{"compound": "BaSrIn4Sb4", "space_group": "No. 164", "method": "PET-OMat-S (machine-learned potential)", "formation energy per atom [eV per atom]": -0.48}
{"compound": "NiAs-type magnesium selenide", "method": "DFT (PBEsol)", "formation energy per atom [eV per atom]": -1.25, "experimental value": "MgSe (rocksalt, Fm-3m): formation enthalpy -272.3 kJ/mol (298 K)"}
{"compound": "FeBi", "space_group": "Cmcm", "method": "DFT (PBE)", "remark": "not the ground state", "formation energy per atom [eV per atom]": 0.39}
{"compound": "Al3PAs2", "space_group": "I-4m2", "method": "PW91", "formation energy per atom [eV per atom]": -0.57}